an S vacancy with added 2 H near the interface of amorphous HfO2 on monolayer MoS2, 1.5 Å into the monolayer MoS2 from interface 1 by HISS (remark: one site in one model; one charge is only metastable; its depth differs with its charge; the same calculation in HSE06 missed its lab check) => transition level above valence band of monolayer MoS2 (0/-1) 2.53 eV, transition level above valence band of monolayer MoS2 (-1/-2) 2.97 eV